{"formula": "europium silver copper arsenide (Eu2AgCuAs2)", "sg": "P-6m2", "case": "at the lattice parameters of Eu2AgCuP2", "xc": "SCAN", "remark": "doubtful", "DOS near EF (about ±0.2 eV) [states/eV per atom]": 0.662, "spin polarization near the Fermi level [%]": 95.97}